Relaxed structures from a DFT study of one impact of a neutral 50 eV Ar atom on a monolayer of WS2; incident along the normal, aimed at a point 0.1 Å from the highest atom, on a line that passes 0.10 Å from S at the top and 1.73 Å from W 1.6 Å below the top

They can include metastable forms, forms that only their symmetry keeps from distorting, and reference structures, such as a clean host or a free molecule. Many lattices were held, and may come from another functional. Learned potentials proposed many of the starting structures, and made any amorphous part.

A slab after an impact (71 S and 36 W atoms), relaxed in r2SCAN:
107
Lattice="-9.5117 16.4748 0 -9.5117 -16.4748 0 0 0 17.1" pbc="T T F"
S -14.307 0.948 0.109
S -9.461 -12.927 1.994
S -11.077 -10.104 1.991
S -7.918 -10.11 1.99
S -12.675 -7.327 1.995
S -9.503 -7.338 1.992
S -6.33 -7.339 1.99
S -14.278 -4.552 1.994
S -11.095 -4.575 1.994
S -7.915 -4.58 1.993
S -4.734 -4.575 1.994
S -12.706 -1.815 1.995
S -9.511 -1.827 1.999
S -6.32 -1.827 1.997
S -3.129 -1.816 1.998
S -15.912 -1.738 1.995
S -14.347 0.945 2.041
S -11.105 0.917 1.998
S -7.91 0.914 2.002
S -4.711 0.917 1.998
S -1.458 0.927 1.999
S -15.897 3.532 1.985
S -12.684 3.647 1.991
S -3.144 3.646 1.995
S -9.504 3.652 2.002
S -6.324 3.654 2
S -14.27 6.364 1.989
S -11.089 6.399 1.995
S -7.915 6.402 1.998
S -4.74 6.398 1.996
S -12.669 9.146 1.993
S -9.5 9.155 1.994
S -6.331 9.156 1.994
S -11.065 11.921 1.992
S -7.916 11.915 1.992
S -9.427 14.735 1.997
W -7.916 -11.965 3.55
W -6.335 -9.182 3.548
W -14.285 4.521 3.549
W -9.34 -14.74 3.557
W -11.063 -11.943 3.554
W -12.662 -9.168 3.555
W -9.499 -9.181 3.55
W -14.263 -6.395 3.554
W -11.089 -6.413 3.553
W -7.915 -6.419 3.551
W -4.742 -6.415 3.551
W -9.506 -3.664 3.554
W -6.323 -3.663 3.554
W -3.141 -3.652 3.554
W -15.87 -3.619 3.553
W -12.687 -3.649 3.554
W -14.312 -0.914 3.562
W -11.108 -0.91 3.558
W -7.913 -0.917 3.559
W -4.723 -0.911 3.558
W -1.522 -0.889 3.556
W -17.43 -0.73 3.558
W -16.042 1.74 3.552
W -12.684 1.843 3.565
W -9.509 1.821 3.564
W -6.312 1.824 3.561
W -3.109 1.827 3.557
W -11.099 4.568 3.558
W -7.914 4.571 3.562
W -4.734 4.567 3.559
W -12.681 7.304 3.551
W -9.502 7.32 3.557
W -6.328 7.321 3.558
W -11.081 10.078 3.553
W -7.915 10.078 3.555
W -9.477 12.851 3.554
S -9.457 -12.925 5.113
S -11.073 -10.102 5.114
S -7.916 -10.109 5.107
S -12.673 -7.326 5.113
S -9.501 -7.34 5.109
S -6.33 -7.342 5.109
S -14.279 -4.551 5.113
S -11.095 -4.577 5.113
S -7.914 -4.584 5.113
S -4.735 -4.579 5.111
S -12.698 -1.823 5.12
S -9.51 -1.831 5.115
S -6.32 -1.831 5.116
S -3.126 -1.818 5.112
S -15.925 -1.744 5.121
S -14.371 0.929 5.085
S -11.105 0.908 5.129
S -7.909 0.911 5.121
S -4.707 0.916 5.119
S -1.457 0.924 5.118
S -15.892 3.545 5.113
S -3.14 3.648 5.119
S -12.691 3.659 5.124
S -9.507 3.655 5.122
S -6.322 3.655 5.122
S -14.273 6.367 5.107
S -11.094 6.403 5.116
S -7.915 6.406 5.12
S -4.738 6.402 5.118
S -12.671 9.145 5.11
S -9.502 9.158 5.115
S -6.33 9.159 5.117
S -11.065 11.92 5.114
S -7.916 11.916 5.116
S -9.432 14.733 5.115

A slab (72 S and 36 W atoms), relaxed in PBEsol:
108
Lattice="-9.5117 16.4748 0 -9.5117 -16.4748 0 0 0 17.1" pbc="T T F"
S -9.511 -12.813 2.006
S -11.096 -10.067 2.006
S -7.926 -10.067 2.006
S -12.681 -7.321 2.006
S -9.511 -7.321 2.006
S -6.34 -7.321 2.006
S -14.267 -4.576 2.006
S -11.096 -4.576 2.006
S -7.926 -4.576 2.006
S -4.755 -4.576 2.006
S -15.852 -1.83 2.006
S -12.681 -1.83 2.006
S -9.511 -1.83 2.006
S -6.34 -1.83 2.006
S -3.17 -1.83 2.006
S -17.437 0.916 2.006
S -14.267 0.916 2.006
S -11.096 0.916 2.006
S -7.926 0.916 2.006
S -4.755 0.916 2.006
S -1.584 0.916 2.006
S -15.852 3.662 2.006
S -12.681 3.662 2.006
S -9.511 3.662 2.006
S -6.34 3.662 2.006
S -3.17 3.662 2.006
S -14.267 6.408 2.006
S -11.096 6.408 2.006
S -7.926 6.408 2.006
S -4.755 6.408 2.006
S -12.681 9.153 2.006
S -9.511 9.153 2.006
S -6.34 9.153 2.006
S -11.096 11.899 2.006
S -7.926 11.899 2.006
S -9.511 14.645 2.006
W -9.511 -14.643 3.566
W -11.096 -11.898 3.566
W -7.926 -11.898 3.566
W -12.681 -9.152 3.566
W -9.511 -9.152 3.566
W -6.34 -9.152 3.566
W -14.267 -6.406 3.566
W -11.096 -6.406 3.566
W -7.926 -6.406 3.566
W -4.755 -6.406 3.566
W -15.852 -3.66 3.566
W -12.681 -3.66 3.566
W -9.511 -3.66 3.566
W -6.34 -3.66 3.566
W -3.17 -3.66 3.566
W -17.437 -0.914 3.566
W -14.267 -0.914 3.566
W -11.096 -0.914 3.566
W -7.926 -0.914 3.566
W -4.755 -0.914 3.566
W -1.584 -0.914 3.566
W -15.852 1.831 3.566
W -12.681 1.831 3.566
W -9.511 1.831 3.566
W -6.34 1.831 3.566
W -3.17 1.831 3.566
W -14.267 4.577 3.566
W -11.096 4.577 3.566
W -7.926 4.577 3.566
W -4.755 4.577 3.566
W -12.681 7.323 3.566
W -9.511 7.323 3.566
W -6.34 7.323 3.566
W -11.096 10.069 3.566
W -7.926 10.069 3.566
W -9.511 12.815 3.566
S -9.51 -12.812 5.124
S -11.096 -10.067 5.124
S -7.925 -10.067 5.124
S -12.681 -7.321 5.124
S -9.51 -7.321 5.124
S -6.34 -7.321 5.124
S -14.266 -4.575 5.124
S -11.096 -4.575 5.124
S -7.925 -4.575 5.124
S -4.754 -4.575 5.124
S -15.851 -1.829 5.124
S -12.681 -1.829 5.124
S -9.51 -1.829 5.124
S -6.34 -1.829 5.124
S -3.169 -1.829 5.124
S -17.437 0.917 5.124
S -14.266 0.917 5.124
S -11.096 0.917 5.124
S -7.925 0.917 5.124
S -4.755 0.917 5.124
S -1.584 0.917 5.124
S -15.851 3.662 5.124
S -12.681 3.662 5.124
S -9.51 3.662 5.124
S -6.34 3.662 5.124
S -3.169 3.662 5.124
S -14.266 6.408 5.124
S -11.096 6.408 5.124
S -7.925 6.408 5.124
S -4.754 6.408 5.124
S -12.681 9.154 5.124
S -9.51 9.154 5.124
S -6.34 9.154 5.124
S -11.096 11.9 5.124
S -7.925 11.9 5.124
S -9.51 14.645 5.124

A slab after an impact (71 S and 36 W atoms), relaxed in PBEsol:
107
Lattice="-9.5117 16.4748 0 -9.5117 -16.4748 0 0 0 17.1" pbc="T T F"
S -17.413 0.922 1.836
S -9.501 -12.823 1.922
S -15.851 -1.821 1.929
S -14.253 0.949 1.927
S -1.549 0.949 1.923
S -15.813 3.65 1.925
S -9.46 14.654 1.925
S -11.077 -10.061 1.972
S -7.901 -10.056 1.957
S -12.663 -7.31 1.987
S -9.49 -7.309 1.975
S -6.313 -7.31 1.976
S -14.252 -4.564 1.98
S -11.077 -4.564 1.98
S -7.902 -4.563 1.979
S -4.727 -4.565 1.978
S -12.66 -1.818 1.965
S -9.489 -1.815 1.98
S -6.317 -1.815 1.978
S -3.143 -1.818 1.961
S -11.078 0.933 1.979
S -7.904 0.931 1.988
S -4.728 0.934 1.974
S -12.654 3.674 1.977
S -9.487 3.674 1.993
S -6.319 3.675 1.989
S -3.149 3.675 1.972
S -14.237 6.412 1.975
S -11.07 6.418 1.993
S -7.903 6.42 1.997
S -4.735 6.42 1.989
S -12.651 9.163 1.988
S -9.485 9.164 1.995
S -6.318 9.165 1.994
S -11.063 11.91 1.979
S -7.9 11.907 1.98
W -9.421 -14.67 3.439
W -17.413 -0.827 3.445
W -15.893 1.805 3.442
W -11.061 -11.904 3.519
W -7.902 -11.923 3.481
W -9.485 -9.151 3.524
W -6.317 -9.151 3.526
W -12.653 -9.145 3.543
W -14.245 -6.388 3.548
W -11.073 -6.395 3.54
W -7.901 -6.398 3.534
W -4.729 -6.395 3.539
W -15.838 -3.629 3.53
W -12.667 -3.642 3.533
W -9.49 -3.647 3.537
W -6.313 -3.647 3.536
W -3.136 -3.642 3.53
W -14.275 -0.884 3.491
W -11.083 -0.898 3.533
W -7.902 -0.902 3.54
W -4.72 -0.898 3.528
W -1.528 -0.884 3.486
W -12.681 1.842 3.527
W -9.494 1.842 3.547
W -6.31 1.842 3.543
W -3.123 1.842 3.521
W -14.255 4.57 3.524
W -11.078 4.585 3.548
W -4.725 4.586 3.543
W -12.662 7.329 3.546
W -11.069 10.087 3.548
W -9.476 12.846 3.527
W -7.902 4.587 3.554
W -9.488 7.335 3.556
W -6.315 7.335 3.554
W -7.901 10.087 3.551
S -9.441 -12.881 5.036
S -15.874 -1.736 5.048
S -14.339 0.928 5.047
S -1.467 0.929 5.04
S -15.877 3.595 5.042
S -9.44 14.739 5.045
S -11.057 -10.078 5.088
S -7.902 -10.098 5.065
S -12.655 -7.311 5.102
S -9.484 -7.322 5.09
S -6.319 -7.321 5.091
S -11.08 -4.559 5.095
S -7.901 -4.565 5.093
S -4.723 -4.557 5.092
S -14.254 -4.541 5.097
S -12.694 -1.797 5.074
S -9.496 -1.815 5.094
S -6.305 -1.814 5.092
S -3.109 -1.796 5.068
S -11.099 0.927 5.095
S -7.9 0.926 5.102
S -4.704 0.927 5.089
S -12.68 3.664 5.094
S -9.493 3.669 5.11
S -6.308 3.669 5.106
S -3.125 3.663 5.088
S -14.259 6.397 5.091
S -11.08 6.415 5.11
S -7.901 6.418 5.114
S -4.722 6.414 5.106
S -12.66 9.165 5.103
S -9.488 9.172 5.112
S -6.315 9.171 5.111
S -11.061 11.935 5.095
S -7.902 11.933 5.098

A slab (72 S and 36 W atoms), relaxed in RPBE:
108
Lattice="-9.5117 16.4748 0 -9.5117 -16.4748 0 0 0 17.1" pbc="T T F"
S -9.511 -12.813 1.978
S -11.096 -10.067 1.978
S -7.926 -10.067 1.978
S -12.681 -7.321 1.978
S -9.511 -7.321 1.978
S -6.34 -7.321 1.978
S -14.267 -4.576 1.978
S -11.096 -4.576 1.978
S -7.926 -4.576 1.978
S -4.755 -4.576 1.978
S -15.852 -1.83 1.978
S -12.681 -1.83 1.978
S -9.511 -1.83 1.978
S -6.34 -1.83 1.978
S -3.17 -1.83 1.978
S -17.437 0.916 1.978
S -14.267 0.916 1.978
S -11.096 0.916 1.978
S -7.926 0.916 1.978
S -4.755 0.916 1.978
S -1.584 0.916 1.978
S -15.852 3.662 1.978
S -12.681 3.662 1.978
S -9.511 3.662 1.978
S -6.34 3.662 1.978
S -3.17 3.662 1.978
S -14.267 6.408 1.978
S -11.096 6.408 1.978
S -7.926 6.408 1.978
S -4.755 6.408 1.978
S -12.681 9.153 1.978
S -9.511 9.153 1.978
S -6.34 9.153 1.978
S -11.096 11.899 1.978
S -7.926 11.899 1.978
S -9.511 14.645 1.978
W -9.511 -14.643 3.565
W -11.096 -11.897 3.565
W -7.925 -11.897 3.565
W -12.681 -9.152 3.565
W -9.511 -9.152 3.565
W -6.34 -9.152 3.565
W -14.266 -6.406 3.565
W -11.096 -6.406 3.565
W -7.925 -6.406 3.565
W -4.755 -6.406 3.565
W -15.852 -3.66 3.565
W -12.681 -3.66 3.565
W -9.511 -3.66 3.565
W -6.34 -3.66 3.565
W -3.169 -3.66 3.565
W -17.437 -0.914 3.565
W -14.266 -0.914 3.565
W -11.096 -0.914 3.565
W -7.925 -0.914 3.565
W -4.755 -0.914 3.565
W -1.584 -0.914 3.565
W -15.852 1.832 3.565
W -12.681 1.831 3.565
W -9.511 1.831 3.565
W -6.34 1.831 3.565
W -3.169 1.831 3.565
W -14.266 4.577 3.565
W -11.096 4.577 3.565
W -7.925 4.577 3.565
W -4.755 4.577 3.565
W -12.681 7.323 3.565
W -9.511 7.323 3.565
W -6.34 7.323 3.565
W -11.096 10.069 3.565
W -7.925 10.069 3.565
W -9.511 12.815 3.565
S -9.511 -12.813 5.153
S -11.096 -10.067 5.153
S -7.925 -10.067 5.153
S -12.681 -7.321 5.153
S -9.511 -7.321 5.153
S -6.34 -7.321 5.153
S -14.266 -4.575 5.153
S -11.096 -4.575 5.153
S -7.925 -4.575 5.153
S -4.755 -4.575 5.153
S -15.852 -1.829 5.153
S -12.681 -1.829 5.153
S -9.511 -1.829 5.153
S -6.34 -1.829 5.153
S -3.169 -1.829 5.153
S -17.437 0.916 5.153
S -14.266 0.916 5.153
S -11.096 0.916 5.153
S -7.925 0.916 5.153
S -4.755 0.916 5.153
S -1.584 0.916 5.153
S -15.852 3.662 5.153
S -12.681 3.662 5.153
S -9.511 3.662 5.153
S -6.34 3.662 5.153
S -3.169 3.662 5.153
S -14.266 6.408 5.153
S -11.096 6.408 5.153
S -7.925 6.408 5.153
S -4.755 6.408 5.153
S -12.681 9.154 5.153
S -9.511 9.154 5.153
S -6.34 9.154 5.153
S -11.096 11.9 5.153
S -7.925 11.9 5.153
S -9.511 14.645 5.153

A slab after an impact (70 S and 36 W atoms), relaxed in RPBE:
106
Lattice="-9.5117 16.4748 0 -9.5117 -16.4748 0 0 0 17.1" pbc="T T F"
S -9.466 -12.922 1.973
S -11.084 -10.097 1.978
S -7.924 -10.102 1.978
S -12.683 -7.324 1.984
S -9.51 -7.333 1.982
S -6.337 -7.332 1.982
S -14.286 -4.553 1.978
S -11.104 -4.572 1.981
S -7.923 -4.576 1.983
S -4.743 -4.571 1.983
S -12.709 -1.814 1.977
S -9.517 -1.824 1.981
S -6.329 -1.824 1.983
S -3.138 -1.814 1.98
S -15.922 -1.739 1.972
S -14.381 0.931 1.971
S -11.125 0.921 1.976
S -7.923 0.919 1.984
S -4.722 0.921 1.98
S -1.467 0.931 1.975
S -15.895 3.553 1.971
S -12.696 3.652 1.975
S -9.513 3.659 1.981
S -6.332 3.659 1.984
S -3.152 3.651 1.979
S -14.275 6.378 1.977
S -11.098 6.404 1.982
S -7.923 6.407 1.985
S -4.749 6.404 1.983
S -12.676 9.152 1.984
S -9.508 9.159 1.984
S -6.339 9.159 1.983
S -11.074 11.923 1.98
S -7.924 11.918 1.978
S -9.438 14.737 1.974
W -9.345 -14.739 3.555
W -7.924 -11.959 3.557
W -11.068 -11.939 3.562
W -12.67 -9.164 3.568
W -9.506 -9.176 3.564
W -6.341 -9.176 3.563
W -14.27 -6.392 3.567
W -11.097 -6.408 3.566
W -7.923 -6.414 3.567
W -4.75 -6.408 3.567
W -9.515 -3.657 3.566
W -6.332 -3.658 3.568
W -15.872 -3.617 3.561
W -12.698 -3.647 3.563
W -3.149 -3.647 3.566
W -14.318 -0.885 3.556
W -11.116 -0.906 3.562
W -7.923 -0.912 3.567
W -4.731 -0.906 3.566
W -1.53 -0.885 3.56
W -17.435 -0.726 3.555
W -16.014 1.736 3.553
W -12.729 1.828 3.559
W -9.524 1.828 3.566
W -6.323 1.828 3.568
W -3.119 1.829 3.563
W -14.291 4.535 3.559
W -11.106 4.57 3.565
W -7.923 4.574 3.57
W -4.741 4.57 3.569
W -12.69 7.31 3.566
W -9.511 7.324 3.57
W -6.336 7.324 3.571
W -11.089 10.083 3.568
W -7.924 10.082 3.568
W -9.486 12.857 3.563
S -9.462 -12.926 5.142
S -7.923 -10.108 5.144
S -9.51 -7.335 5.15
S -6.338 -7.336 5.15
S -11.106 -4.57 5.149
S -14.287 -4.547 5.15
S -12.714 -1.81 5.143
S -9.521 -1.823 5.149
S -3.133 -1.81 5.147
S -15.924 -1.734 5.141
S -14.385 0.932 5.14
S -11.131 0.921 5.148
S -1.462 0.932 5.143
S -15.896 3.548 5.14
S -12.701 3.648 5.146
S -14.279 6.372 5.148
S -7.923 11.924 5.15
S -9.434 14.741 5.143
S -11.08 -10.101 5.15
S -12.682 -7.323 5.151
S -7.924 -4.576 5.152
S -4.741 -4.571 5.151
S -6.328 -1.823 5.151
S -7.925 0.919 5.151
S -4.717 0.921 5.152
S -3.146 3.649 5.15
S -9.517 3.657 5.153
S -6.331 3.657 5.155
S -11.102 6.401 5.153
S -7.924 6.407 5.158
S -4.746 6.403 5.155
S -12.677 9.15 5.151
S -9.509 9.161 5.155
S -6.338 9.162 5.155
S -11.071 11.927 5.152
